Calculated properties

r2SCAN predicts that migration of the Be_Al–V_Al pair in alpha-aluminium oxide (path: the lowest for long-range travel within one plane, charge -4) (remark: the pair may not be bound; not checked against measurements) has an activation barrier for hopping of 2.10 eV.
PBEsol predicts that Ru_2 cluster on monolayer WSe2 (lowest total energy among the structures sampled, no cluster-surface reaction) (remark: the same calculation in r2SCAN+rVV10 missed its lab check; rests on an intact structure that is metastable against reacting with the surface; a cluster changed between flat and heaped in this method; the flat form isn't level) has an average adatom–adatom binding energy per atom of the cluster, isolated-adatom reference (positive = attractive) of 0.29 eV, a single-atom removal energy, referenced to an isolated adatom on the surface of 0.58 eV, an energy per atom relative to the bulk metal of 4.41 eV and a per-atom atomisation energy of the adsorbed cluster into gas-phase atoms, leaving the clean slab of 3.36 eV.
PBE0-D3(BJ)//ωB97X-D3(BJ) predicts that the gas-phase dissociative electron attachment e⁻ + Si(vinyl)Cl2 → SiCl2 + C2H3⁻ (remark: not checked against measurements) has a thermodynamic threshold energy at 0 K of 1.98 eV.
LAK on r²SCAN+rVV10 geometries predicts that 2H-phase MoSe2 (P63/mmc) with 2% Re-for-Mo substitution (dopant concentration 3.2×10²⁰ cm⁻³) (layered bulk, neutral dopants in a periodic supercell, undoped r2SCAN+rVV10 lattice parameters, without SOC) (remark: not checked against measurements) has an EF relative to the CB edge (undoped host, rigid bands, equal number of added electrons) of 0.082 eV and a rigid-band DOS at EF of the host at the same n-type carrier concentration of 6.1e+21 per eV per cm³.